Calculated properties

Li3Nd2LuSe2S4 in P-3m1, (0001) surface plane | r2SCAN (remark: 4f levels left out) | ionization potential (IP) 4.6 eV